Calculated properties

HSE06@PBE predicts that Al3AsSb2 (P-4m2) has a calculated VBM–CBM gap of 1.38 eV. PBE predicts that Ti4InAlP2 (P-6m2) has an enthalpy of formation of -0.72 eV atom⁻¹. PBEsol predicts that NiCu3Al4 (Pmmm) (under uniaxial strain of +2.4% in the [100] direction) has a uniaxial normal stress (compression negative) of 1.139 GPa. LDA gives ZrMoPBr (Pmm2) (on the lattice of ZrMoPI) a density of states N(E) averaged over approximately E_F ± 0.2 eV of 0.378 states/eV per atom and an average v_F of 3.987 10⁵ m/s. LAK gives LiAlHf2O6 (Pmm2) an electron effective mass of 0.50 m0. PBEsol gives TaWC2 (P4/mmm) an average volume per atom of 10.6 Å3/atom. PET-OMAD-S (machine-learned potential) predicts that Ti3Ta2 (P3m1) has a wavenumber of the lowest-lying optical phonon at the Brillouin zone centre (negative if imaginary) of 20.97 cm⁻¹. PBEsol predicts that B2 AuZn (biaxial ε_∥ = +2%, (001) plane) (remark: without LO-TO splitting) has a top zone-centre optical mode of 147 cm⁻¹. PBEsol predicts that ordered Ge1.5Si1.5N4 (P-6) (biaxial ε_∥ = -2%, (0001) plane) has a calculated direct band gap of 3.440 eV. PBE gives Ta2Mo2Ge3Si5 (Amm2) a density of states N(E) averaged over approximately E_F ± 0.4 eV of 0.290 states/eV per atom. r2SCAN+rVV10 predicts that NbTiSe3Te (P3m1) (biaxial ε_∥ = +0.75%, (0001) plane) has a strain perpendicular to the (0001) plane of -0.384 %. revPBE predicts that Ga3NP2 (P3m1) has a bulk modulus B_0 of 86 GPa. As measured, unstrained SiC (α, P63mc) has a hole mass of 1 m_e (weighted average). PBEsol gives 27R-silicon carbide (under uniaxial strain of +1.6% in the [11-20] direction) a direction-averaged hole mass m_h (harmonic mean) of 0.574 m0, an energy relative to the unstrained structure of 3.623 meV/atom and a uniaxial normal stress (compression negative) of 7.170 GPa. PBEsol gives a sheet of Zn2PBr a length of lattice vector a of 3.957 angstrom, an average nearest-neighbor distance of 2.350 angstrom and a thickness t measured between outermost atomic centres of 3.581 angstrom. PBE predicts that BST50 (Fm-3m) (under 7.5 GPa) has a length of lattice vector a of 7.861 angstrom, a density ρ of 5.697 g cm⁻³, an average nearest-neighbor distance of 2.128 angstrom, a shortest bond length from Ba to its first coordination sphere of 2.779 angstrom, a maximum first-shell Ba–neighbour separation r_max of 2.779 angstrom and a change in cell volume of -4.009 %. PET-OMat-S (machine-learned potential) gives In2GaNAs2 (Imm2) (+2.4% biaxial strain in the (010) plane) an energy relative to the unstrained structure of 9.120 meV/atom and an average in-plane stress (σ_xx + σ_yy)/2 (tensile > 0) of 2.665 GPa.